Calculated properties

[PET-OMAD-S (machine-learned potential)] hexagonal Ti4C2PSe (P-6m2, hexagonal): lowest optical phonon at the zone centre (negative if imaginary) = 150.2 cm⁻¹
[WC] cubic VRuCoGa (F-43m, cubic), (110) slab, 6.2 Å film (remark: doubtful: it includes the strain energy of another functional's geometry): surface energy = 2.35 J/m2